First-principles data

Formula  Space group  Theory  Remark  Mass enhancement by the Gutzwiller approximation  Electronic heat capacity coefficient γ by the Gutzwiller approximation, per formula unit [mJ/(mol K²)]  Root-mean-square local moment along one axis by the Gutzwiller approximation, on the most magnetic site [μB]
monoclinic SmMnCoSiC  C2/m  PBEsol+Gutzwiller  4f moments left out  1.18  14.9  1.92
hexagonal YCo$_{3}$Zn$_{2}$  P6/mmm  PBEsol+Gutzwiller  -  1.28  25.2  1.38
KFeNiAs2  I-4m2  PBEsol+Gutzwiller  -  1.28  17.5  1.95
tetragonal Li$_{2}$VCoAs$_{2}$  P$\bar{4}$m2  PBEsol+Gutzwiller  -  1.17  11.1  1.74